When the etch step (*N)SiF3 + H2O(g) → *NH + SiF3(OH)(g) (H2O breaking the last Si-N back bond; once the site has reacted with 2 HF) on amorphous Si3N4 surface with 4.3 F/nm² and 4.3 NH/nm² (initial coordination shell of the reacting Si: 3 F at 1.57, 1.57 and 1.58 Å plus 1 N at 1.68 Å, scissile bond 1.68 Å, supercell area 1.16 nm²) is calculated with RPBE//r2SCAN+rVV10 (remark: not checked against measurements; its edge-sharing tetrahedra may be unusually reactive; one patch of a glass that a learned potential made; one site of one small amorphous model; the reference surface relaxed to a lower form; the surface is metastable, as it has a lower form), the reaction energy (from the separated reactants to the separated products) is -0.31 eV, the reaction energy (from the separated reactants to the adsorbed products, before desorption) is -0.29 eV and the desorption energy of the gaseous product is -0.01 eV.